DFT results

Within r2SCAN+rVV10, the 180° wall between polar domains on the (21-30) plane of wurtzite Zn0.833Mg0.167O (array of kinks spaced 2.5 cells apart on an IDB*, wall moves as the kinks move, one random distribution of the atoms over 216 sites) (remark: not checked against measurements) is found to have a domain wall energy density of 200 mJ/m².

the 180-degree domain wall lying in (010) in ferroelectric Pca21 Hf0.5Zr0.5O2 (with the tetragonal pattern reversed and the polar layers shifted by half a cell, cations ordered in planes that alternate along c, at -3% biaxial strain across the polar axis) was studied in HSE06 on r2SCAN+rVV10 geometries (remark: not checked against measurements), where its domain wall energy density equals 232.5 mJ/m² and its barrier for the whole wall to move one step, with oxygen staying in its cation tetrahedron equals 301.3 mJ/m².

the 180° domain wall on (11-20) in wurtzite GaN (the armchair inversion boundary, at +5% biaxial strain across the polar axis) was studied in LDA on r2SCAN+rVV10 geometries (remark: not checked against measurements), where its domain wall energy density equals 291 mJ/m² and its DW migration barrier (whole wall, one step) equals 227.0 mJ/m².

Within HSE06 on r2SCAN+rVV10 geometries, the 180-degree domain wall lying in (100) in ferroelectric Pca21 ZrO2 (tetragonal pattern retained, half-cell shift of the polar layers, εa = 0% and εb = +3% normal to the polar axis) (remark: not checked against measurements) is found to have a domain wall energy density of 249.7 mJ/m².

the 180° wall between polar domains on the (21-30) plane of wurtzite Al0.630Sc0.370N (array of kinks spaced 2.5 cells apart on an IDB*, wall moves as the kinks move, one random distribution of the atoms over 216 sites) was studied in LDA on r2SCAN+rVV10 geometries (remark: not checked against measurements), where its domain wall energy density equals 188 mJ/m².

the 180° wall between polar domains on the (21-30) plane of wurtzite AgI (at +3% biaxial strain transverse to the polar axis, IDB* domain wall, kink-to-kink distance 2½ cells, step carried by the kinks already present) was studied in DFT-r2SCAN (remark: not checked against measurements), where its domain wall energy density equals 29.1 mJ/m², its DW migration barrier (whole wall, one step) equals 12.2 mJ/m² and its polarization change across the domain wall equals 37.0 μC cm⁻².

Within r2SCAN+rVV10, the 180-degree domain wall lying in (010) in ferroelectric Pca21 HfO2 (ε_biax = +2% in the plane ⊥ polar axis, tetragonal pattern kept, polar layers shifted by ½ cell) (remark: not checked against measurements) is found to have a domain wall energy density of 298.3 mJ/m², a barrier for the whole wall to move one step, with oxygen staying in its cation tetrahedron of 26.6 mJ/m², an intrinsic coercive field for rigid wall motion at 0 K, with O atoms staying within their cation tetrahedra of 2.1 MV/cm, a change of P across the DW, with O remaining inside its cation tetrahedron of 93.4 μC cm⁻² and an interfacial expansion normal to the DW of 13 pm.

the 180° wall between polar domains on the (31-40) plane of wurtzite CdSe (at +3% biaxial strain transverse to the polar axis, IDB* domain wall, kink-to-kink distance 3½ cells, step carried by the kinks already present) was studied in HSE06 on r2SCAN+rVV10 geometries (remark: not checked against measurements), where its domain wall energy density equals 74.4 mJ/m² and its DW migration barrier (whole wall, one step) equals 34.8 mJ/m².

the 180° wall between polar domains on the (21-30) plane of wurtzite SiC (at -4% biaxial strain transverse to the polar axis, IDB* domain wall, kink-to-kink distance 2½ cells, step carried by the kinks already present) was studied in HSE06 on r2SCAN+rVV10 geometries (remark: not checked against measurements), where its domain wall energy density equals 656.6 mJ/m² and its DW migration barrier (whole wall, one step) equals 489.5 mJ/m².

the 180° wall between polar domains on the (11-20) plane of wurtzite Zn0.833Ca0.167O (armchair inversion domain boundary, single random configuration of 240 sites) was studied in r2SCAN on r2SCAN+rVV10 geometries (remark: not checked against measurements), where its domain wall energy density equals 163 mJ/m² and its average Peierls-type barrier for one-step motion of a flat domain wall equals 110 mJ/m².

the 180° wall between polar domains on the (31-40) plane of wurtzite InN (at +4% biaxial strain transverse to the polar axis, IDB* domain wall, kink-to-kink distance 3½ cells, step carried by the kinks already present) was studied in LDA on r2SCAN+rVV10 geometries (remark: not checked against measurements; one structure has almost no gap), where its domain wall energy density equals 191 mJ/m² and its DW migration barrier (whole wall, one step) equals 62.0 mJ/m².

Within PBEsol on r2SCAN+rVV10 geometries, the 180° wall between polar domains on the (11-20) plane of wurtzite Al0.958B0.042N (armchair inversion domain boundary, single random configuration of 240 sites) (remark: not checked against measurements) is found to have a domain wall energy density of 304 mJ/m² and an average Peierls-type barrier for one-step motion of a flat domain wall of 259 mJ/m².

the 180° wall between polar domains on the (10-10) plane of wurtzite Al0.833Zn0.083Ti0.083N (IDB*-type inversion domain wall (zigzag), one random occupation of a 216-site cell) was studied in LDA on r2SCAN+rVV10 geometries (remark: not checked against measurements), where its domain wall energy density equals 236 mJ/m² and its average Peierls-type barrier for one-step motion of a flat domain wall equals 378 mJ/m².

the 180° domain wall on (10-10) in wurtzite BeO (the zigzag inversion boundary IDB*) was studied in DFT-r2SCAN (remark: not checked against measurements), where its domain wall energy density equals 215.5 mJ/m², its DW migration barrier (whole wall, one step) equals 505.4 mJ/m² and its polarization change across the domain wall equals 247.8 μC cm⁻².

the 180° wall between polar domains on the (11-20) plane of wurtzite Zn0.833Mg0.167O (armchair inversion domain boundary, single random configuration of 240 sites) was studied in PBEsol on r2SCAN+rVV10 geometries (remark: not checked against measurements), where its domain wall energy density equals 183 mJ/m² and its average Peierls-type barrier for one-step motion of a flat domain wall equals 123 mJ/m².

Within LDA on r2SCAN+rVV10 geometries, the 180° wall between polar domains on the (10-10) plane of wurtzite Al0.667Sc0.333N (IDB*-type inversion domain wall (zigzag), one random occupation of a 216-site cell) (remark: not checked against measurements) is found to have a domain wall energy density of 164 mJ/m² and an average Peierls-type barrier for one-step motion of a flat domain wall of 320 mJ/m².